Crystal; Case; Method; Remark; Result
gaseous Mo(iPrCp)2; name: bis(isopropylcyclopentadienyl)molybdenum; G0W0@ωB97X-D3(BJ)//ωB97X-D3(BJ); not checked against measurements; "binding energy of occupied level 25, counted from the highest, with levels of like energy grouped 19.5 eV; binding energy of occupied level 26, counted from the highest, with levels of like energy grouped 22.1 eV; binding energy of occupied level 27, counted from the highest, with levels of like energy grouped 22.2 eV; binding energy of occupied level 28, counted from the highest, with levels of like energy grouped 25.0 eV; binding energy of occupied level 29, counted from the highest, with levels of like energy grouped 26.6 eV"
gaseous Rh(iPr-amd)(C2H4); name: (N,N'-diisopropylacetamidinato)(ethylene)rhodium; G0W0@ωB97X-D3(BJ)//ωB97X-D3(BJ); not checked against measurements; "binding energy of occupied level 25, counted from the highest, with levels of like energy grouped 20.1 eV; binding energy of occupied level 26, counted from the highest, with levels of like energy grouped 22.2 eV; binding energy of occupied level 27, counted from the highest, with levels of like energy grouped 23.5 eV; binding energy of occupied level 28, counted from the highest, with levels of like energy grouped 24.9 eV; binding energy of occupied level 29, counted from the highest, with levels of like energy grouped 26.7 eV; binding energy of occupied level 30, counted from the highest, with levels of like energy grouped 28.9 eV"
gaseous CoCl2(NCMe); name: (acetonitrile)dichlorocobalt; G0W0@ωB97X-D3(BJ)//ωB97X-D3(BJ); not checked against measurements; "binding energy of occupied level 25, counted from the highest, with levels of like energy grouped 26.5 eV; binding energy of occupied level 26, counted from the highest, with levels of like energy grouped 30.7 eV"
gaseous Rh(EtCp)(C2H4)2; name: (ethylcyclopentadienyl)bis(ethylene)rhodium; G0W0@ωB97X-D3(BJ)//ωB97X-D3(BJ); not checked against measurements; "binding energy of occupied level 25, counted from the highest, with levels of like energy grouped 20.4 eV; binding energy of occupied level 26, counted from the highest, with levels of like energy grouped 22.4 eV; binding energy of occupied level 27, counted from the highest, with levels of like energy grouped 23.6 eV; binding energy of occupied level 28, counted from the highest, with levels of like energy grouped 24.7 eV; binding energy of occupied level 29, counted from the highest, with levels of like energy grouped 27.0 eV"